When Mo-site vanadium in Br5 Mo1 O1 Rb2 [I4mm, #107] (1 in 4) is calculated with r2SCAN, the calculated occupied-unoccupied gap is 0.277 eV.